At the r²SCAN with HSE06 band edges level, the Si_{O} defect in ferroelectric LiTaO3 (remark: an unsure finite-size correction) shows an E_ZPL (hole capture, initial charge +4) of 3.52 eV, a relaxation energy for hole capture in charge state +4 of 1.34 eV, an average phonon energy ⟨ħω⟩ for hole trapping at a defect of charge +4 of 67 meV, a S (Huang–Rhys, lower bound) for h⁺ capture at q = +4 of 19.9, a classical barrier for nonradiative hole capture in charge state +4 of 0.90 eV and a full width at half maximum of the emission band at 300 K for hole capture at charge +4 of 0.76 eV. At the B3LYP-D4/C-PCM level, the second transition state in the aqueous oxidation of the Si-H bond of Si(SiH3)(SnH3)(OH)-H (a cluster model of SiGeSn) by peracetic acid (3 further explicit waters, etchant at 1 mol/L, multistep oxidation; at this point: H-O forms, Si-H breaks, O-O breaks and H transfer) shows a r(Si–H_leaving) of 1.534 Å and an imaginary frequency magnitude of 519 cm^-1.